Cd2SSe in P-4m2, -1% uniaxial strain along [001] by rev-vdW-DF2 => computed energy gap 0.6 eV